Computed values

Nb2RhCo2 [P4/mbm], (100) surface, 10.1 Å film | HSEsol (remark: doubtful: it includes the strain energy of another functional's geometry) | surface energy per unit area 3.18 J m⁻²
(110) Al2AsBi surface [No. 122], slab thickness = 4.3 Å | HSE | surface energy per unit area 0.47 J m⁻²
BaMgAuZn [R3m], (11-20) surface, 7.0 Å film | HSE (remark: doubtful: it includes the strain energy of another functional's geometry) | surface energy per unit area 0.64 J m⁻²
(100) Pb4CdS5 surface [No. 87], slab thickness = 9.2 Å | PET-MAD-S 1.6 (machine-learned potential) | surface energy per unit area 0.37 J m⁻²
(100) Nb2CuSi2 surface [No. 71], slab thickness = 12.8 Å | HSE03 (remark: doubtful: it includes the strain energy of another functional's geometry) | surface energy per unit area 2.46 J m⁻²
CsO3Cl [R3m], (11-20) surface, 9.5 Å film | r2SCAN+rVV10 (remark: doubtful: it includes the strain energy of another functional's geometry) | surface energy per unit area 0.27 J m⁻²
TiCoNiGa [F-43m], (110) surface, 8.2 Å film | MACE-MPA-0 (machine-learned potential) | surface energy per unit area 1.75 J m⁻²
(001) Ti2GeO6 surface [No. 136], slab thickness = 4.4 Å | r2SCAN+D3(BJ)-ATM | surface energy per unit area 2.56 J m⁻²
(100) Co5NiAl6 surface [No. 10], slab thickness = 6.0 Å | PET-OMAD-S (machine-learned potential) | surface energy per unit area 2.20 J m⁻²
(100) Mg2ScSn3 surface [No. 65], slab thickness = 4.5 Å | GGA-PBEsol | surface energy per unit area 0.81 J m⁻²
Si2CGe [Cm], (010) surface, 10.0 Å film | vdW-DF3-opt2 (remark: doubtful: it includes the strain energy of another functional's geometry) | surface energy per unit area 1.21 J m⁻²
Hf4AlC2Se [P-6m2], (11-20) surface, 5.0 Å film | HISS (remark: doubtful: it includes the strain energy of another functional's geometry) | surface energy per unit area 2.43 J m⁻²